First-principles data

Cr3Ge3Ti2Zr (140) in Amm2, no. 38 by DFT (r2SCAN) => surface energy 1.87 J/m²
alpha-B2O3 in P3121, (10-11) surface by DFT (r2SCAN) => surface energy 0.38 J/m²; vs lab value: B2O3 (phase not stated): mean surface energy 0.096 J/m² (solid)
HgPRb2 (11-26) in R-3m, no. 166 by DFT (r2SCAN) (remark: perhaps lowered by a distortion) => surface energy 0.26 J/m²
La2Ni17 (11-20) in R-3m, no. 166 by DFT (r2SCAN) => surface energy 1.93 J/m²
B4CSc3 (01-15) in R-3m, no. 166 by DFT (r2SCAN) => surface energy 2.25 J/m²
CaS4Y2 (111) in P2/m, no. 10 by r2SCAN+rVV10 => surface energy 0.61 J/m²
CaO2Sc (10-14) in R-3m, no. 166 by DFT (r2SCAN) => surface energy 0.84 J/m²
Rb3Li(O2)4 in I4/mmm, (101) surface by DFT (r2SCAN) (remark: perhaps lowered by a distortion) => surface energy 0.31 J/m²
BiHgLiSnSr2 (0001) in P3m1, no. 156 by DFT (r2SCAN) => surface energy 0.70 J/m²
PdAg2S in Cmcm, (310) surface by r2SCAN+rVV10 => surface energy 0.96 J/m²
GaInS3 (0001) in P61, no. 169 by r2SCAN+rVV10 (remark: may be polar) => surface energy 0.66 J/m²
InSn3Sb in Imma, (105) surface by r2SCAN+rVV10 => surface energy 0.59 J/m²
BCTa2 (101) in Cmcm, no. 63 by DFT (r2SCAN) => surface energy 2.28 J/m²
TiP-type HfAs in P63/mmc, (10-12) surface by DFT (r2SCAN) => surface energy 1.41 J/m²
IrMn2Pd2 (151) in Cmmm, no. 65 by DFT (r2SCAN) => surface energy 1.75 J/m²
Co3Hf (01-18) in R-3m, no. 166 by DFT (r2SCAN) => surface energy 2.41 J/m²
GeHSi2 (010) in P-1, no. 2 by DFT (r2SCAN) => surface energy 0.89 J/m²
Ca3Fe4Sn13 (100) in Pm-3n, no. 223 by DFT (r2SCAN) => surface energy 0.64 J/m²
CrLi8MnO8P4 (102) in P-4, no. 81 by DFT (r2SCAN) => surface energy 0.81 J/m²
Fe3Ge (10-11) in P63/mmc, no. 194 by DFT (r2SCAN) => surface energy 1.87 J/m²
BrCu4I3 (102) in Pm, no. 6 by DFT (r2SCAN) (remark: perhaps lowered by a distortion) => surface energy 0.04 J/m²
CPV3 (201) in Pnma, no. 62 by DFT (r2SCAN) => surface energy 2.08 J/m²
FeO4V2 (110) in Fd-3m, no. 227 by r2SCAN+rVV10 => surface energy 1.55 J/m²
Co6NiPt (331) in Fm-3m, no. 225 by DFT (r2SCAN) => surface energy 2.40 J/m²